First-principles data

When the band of the scissor of CH2 bonded to two C (mixed with the antisymmetric deformation of CH3 bonded to C; one mode per cell) at the reacting site after the step Si-H* + Si(nPr)Cl3 → Si-Si(nPr)Cl2* + HCl on Si(100)-(2×1):H with one H bonded to each Si of every dimer (1.2 nm² cell) is calculated with r²SCAN+rVV10 (remark: not checked against measurements; this method's intensities are noisy on Si and Ge, and weak ones by twofold or more; the product may have lower forms), the absolute IR intensity A per cell (E-field perpendicular to the surface) is 0.0 km/mol.

When the band of the O-H stretch of OH bonded to Si (2 modes per cell) at the reacting site before the step O-H* + HfCl4 → O-HfCl3* + HCl on amorphous SiO2 with 4.1 OH per nm² (1.5 nm² cell) is calculated with r²SCAN+rVV10 (remark: not checked against measurements; one small patch, and a learned potential made the glass), the absolute IR intensity A per cell (E-field perpendicular to the surface) is 110 km/mol.

We ran DFT (PBEsol) on the band of the antisymmetric N-H stretch of weakly hydrogen-bonded NH2 bonded to Si (3 modes per cell) at the reacting site before the step N-H* + Si(nPr)Cl3 → N-Si(nPr)Cl2* + HCl on β-Si$_3$N$_4$(0001) with 6.0 NH$_2$/nm² and 6.0 NH/nm² (1.5 nm² cell) (remark: not checked against measurements; rough, from few k-points) and found that its sum of the two in-plane components of the infrared intensity per cell is 110 km/mol.